DFT results

Formula & Space group & System & Theory & Volume [Å³/atom] \\
\hline
Mg3N2 & Ia-3 & - & r²SCAN & 12.2 \\
Ni24Cu12C & R-3 & no spin & r²SCAN & 10.6 \\
Ba8Sr8Ga16O41 & P1 & spin-paired calculation & r²SCAN & 15.3 \\
MoBe35O36 & P3m1 & - & r²SCAN & 7.1 \\
zinc-blende MgSe & - & - & r²SCAN & 26.2 \\
Nb4Ta3Ag8SbO24 & I4/mmm & - & HSE06 & 12.3 \\
BaSeF & C2/m & - & r²SCAN+rVV10 & 24.1 \\
AlHg2CuS4 & I-4 & - & HSE06 & 22.0 \\
Ge2Te2Se & Cmc21 & - & r²SCAN+rVV10 & 26.1 \\
Al47MnSc16 & I4/mmm & spin-paired calculation & r²SCAN & 17.0 \\
Al3CoGd3Si2 & P-62m & - & r²SCAN & 19.2 \\
MoSi35C36 & P3m1 & - & r²SCAN & 10.4 \\
CdCu4Si2S7 & Cc & - & r²SCAN & 18.4 \\
PuScB4 & P6/mmm & - & r²SCAN & 10.8 \\
TlScZrSe5 & Cmcm & - & r²SCAN+rVV10 & 25.2 \\
AlNi4Dy & Cmmm & - & r²SCAN & 13.7 \\